NiGe(101)/GdTaO4(010) interface by r2SCAN+rVV10 with HSE06 band edges (remark: this method failed a lab check: a barrier's change between two metals on one substrate; 4f levels left out) -> electron barrier 1.05 eV, hole barrier 4.55 eV
BiNbO4(010) deposited on BiGaO3(010), lattice match 2 by r2SCAN+rVV10 with HSE06 band edges -> valence offset (film less substrate) -0.391 eV, conduction offset (film less substrate) 0.809 eV
junction between β-Ga2O3 and β-(Al0.125Ga0.875)2O3 on a (−201) β-Ga2O3 substrate by a dielectric-dependent hybrid + SOC -> electron barrier from the first layer into the second 0.151 eV, calculated first layer's gap 5.05 eV, calculated second layer's gap 5.25 eV
Fm-3m Pt(111) on R-3c InBO3(10-14) by r2SCAN+rVV10 with HSE06 band edges (remark: this method failed a lab check: a barrier's change between two metals on one substrate) -> electron barrier 2.07 eV, hole barrier 2.69 eV
C2/m Pt3Si(10-1) on Ia-3 La2O3(110) by r2SCAN+rVV10 with HSE06 band edges (remark: this method failed a lab check: a barrier's change between two metals on one substrate) -> electron barrier 2.19 eV, hole barrier 2.72 eV
Rh(001)/LaAlO3(10−10) stack by r2SCAN+rVV10 -> spacing 1.51 Å
TiAl(001) on a Ba2ZrO4(001) substrate by r2SCAN+rVV10 -> shortest distance across 2.00 Å, interface dipole 4.44 eV
K3OI(110) deposited on rhombohedral Al2O3(01-12), lattice match 2 by r2SCAN+rVV10 with HSE06 band edges -> valence offset (film less substrate) 5.56 eV, conduction offset (film less substrate) -0.285 eV
Sr/a-HfSiO4 interface by r²SCAN (remark: a learned potential made the glass; this method failed a lab check: effective work function on HfO₂) -> effective work function 3.63 eV
CdO(100) on a ZnO(10-10) substrate by r2SCAN+rVV10 -> work of separation 1.32 J/m², shortest distance across 2.07 Å, interface dipole -1.36 eV
junction between AlGaAs (12.5% Al) and In0.25Ga0.75As0.9375P0.0625 on a (001) GaAs substrate by HSE06 + SOC -> electron barrier from the first layer into the second -0.279 eV, hole barrier from the first layer into the second -0.142 eV, calculated first layer's gap 1.44 eV, calculated second layer's gap 1.02 eV
single-layer SnSe in contact with Pt(110) by r2SCAN+rVV10 (remark: the sheet didn't stay whole) -> unrelaxed work of separation 3.27 J/m², spacing 1.65 Å, work function of the contact 5.40 eV, change of vacuum level on adding the sheet -1.26 eV
SrGe–Si(111) interface by r2SCAN with HSE06 band edges -> electron barrier 0.687 eV, hole barrier 0.432 eV
Cu2GeTe3(010)/Ge3N4(10-10) interface by r2SCAN+rVV10 with HSE06 band edges (remark: this method failed a lab check: a barrier's change between two metals on one substrate) -> electron barrier 1.76 eV, hole barrier 2.06 eV
Bi(0001)/YVO4(110) stack by r2SCAN+rVV10 (remark: this method failed a lab check: a work of adhesion's change between two substrates) -> work of separation 0.250 J/m², work of adhesion (at most twice the metal's surface energy) 0.251 J/m², contact angle 101 degrees
Cu2ZnSiS4(010) deposited on Hf2N2S(0001) by r2SCAN+rVV10 with HSE06 band edges -> valence offset (film less substrate) 0.142 eV, conduction offset (film less substrate) 1.09 eV